The (110) surface plane of InCrHf2 [P4/mmm] (film thickness 9.2 Å) was studied in DFT (PBEsol) (remark: doubtful: the cells may be in different spin or electronic states, so their differences needn't come from the stated change), where its work function equals 4.5 eV.
Neutral Cu at an interstitial site (Cu_i) in InZnMoF6 [P312] (27-site supercell) was studied in DFT (PBEsol), where its maximum host-atom displacement equals 0.368 Å.
The (10-10) surface plane of AlRuZr [P-62m] (film thickness 14.7 Å) was studied in DFT (PBEsol), where its work function equals 4.0 eV.
The (11-20) surface plane of RuV2 [P-3m1] (film thickness 10.3 Å) was studied in DFT (r2SCAN), where its γ_surf equals 3.0 J/m².
The (100) surface of CaPtSiGe2 [I4mm] (13.1 Å film) was studied in hybrid DFT (HSE06), where its computed E_gap equals 0.0 eV.
A S-on-O substitution (S_O) (4-fold site) in perovskite TiYO3 (sublattice concentration 1/24) was studied in hybrid DFT (HSE06), where its computed ε(lowest unoccupied) − ε(highest occupied) equals 2.078 eV, its net spin magnetization integrated over the cell equals 8 μB and its maximum atom-resolved spin moment equals 0.736 μB.
Mo8Rh4Al3Ni [I4/mmm] was studied in hybrid DFT (HSE06) (remark: doubtful: it includes the strain energy of another functional's geometry), where its formation energy equals -0.2 eV per atom.
Within SevenNet-0 (machine-learned potential), the (100) surface of ZrTi3N4 [I4/mmm] (8.6 Å film) is found to have a γ_surf of 1.3 J/m².
Within DFT (r2SCAN), a neutral Mg vacancy (V_Mg) in CuMgBa [P4/nmm] (24-site supercell) is found to have a near-Fermi-level density of states (DOS, window half-width ≈ 0.4 eV) of 0.701 states/eV per atom.
Neutral antisite Zr on the In sublattice (Zr_In) in InAgZr2 [I4/mmm] (32-site supercell) was studied in r2SCAN+SOC, where its near-Fermi-level density of states (DOS, window half-width ≈ 0.4 eV) equals 0.971 states/eV per atom.
A film, in (001) orientation, of PtScMg (~8 Å thick, indexed on the ordered crystal's axes) was studied in DFT (r2SCAN), where its near-Fermi-level density of states (DOS, window half-width ≈ 0.2 eV) equals 0.619 states/eV per atom.
Au substituting for Mg (13-fold site) in Mg3RhAg2 [P4/mmm] (1 in 12) was studied in r2SCAN+rVV10, where its substitution energy equals 0.7 eV.